First-principles data

Calculations on CoAg7 (Fmmm) with DFT-PBEsol yield an E_f of 0.18 eV atom⁻¹.

With MACE-MPA-0 (machine-learned potential), we obtain for Mg2GeS4 (I-42m) a cell volume per atom of 24.6 Å³/atom.

With DFT-PBEsol, we obtain for RbAgNa2SeS (Imm2) (remark: without LO-TO splitting) an ω_max(Γ) of 264 1/cm.

With GFN1-xTB (tight binding), we obtain for NaCl-type GaN an energy relative to wurtzite of 382.6 meV atom⁻¹.

Calculations on Na2MgCl4 (Cmmm) with SevenNet-l3i5 (machine-learned potential) yield a cell volume per atom of 25.1 Å³/atom.

With DFT-PBEsol, we obtain for SrLaSi2 (strontium lanthanum silicide) (Pmc21) a θD from elastic constants of 323.8 K.

Calculations on Ge2TiF8 (C2/m) with r²SCAN+rVV10 (remark: doubtful) yield a c lattice constant of 5.024 Å.

Calculations on TiCu5 intermetallic (Cmmm) with MACE-MPA-0 (machine-learned potential) (remark: without LO-TO splitting) yield an ω_max(Γ) of 236 1/cm.

Calculations on ordered Mg0.5Zn0.5Se (R-3m) with AM05 yield an E_f of -0.77 eV atom⁻¹.

With rev-vdW-DF2, we obtain for Na2CaHfTe4 (sodium calcium hafnium telluride) (P2/m) (ε_biax = -0.8% in the (001) plane) an E(ε) − E(0) of 0.822 meV atom⁻¹ and an avg. in-plane stress (+ = tension) of -0.544 GPa.

With DFT (LDA), we obtain for Na3Ag3Sb2 (sodium silver antimonide) (R-3m) (uniaxially strained by -1% along [0001]) a cell volume per atom of 23.6 Å³/atom.

Calculations on CaBiO2I (I4mm) (using the PbBiO2I cell parameters) with DFT-PBEsol yield a strong-absorption onset (α = 10 μm⁻¹) of 2.874 eV, a reflectivity R(λ = 589 nm) of 22.75 %, a 589 nm refractive index of 2.823, an extinction coefficient at 589 nm of 0.031, a 193 nm refractive index of 1.723 and an extinction coefficient at 193 nm of 1.639.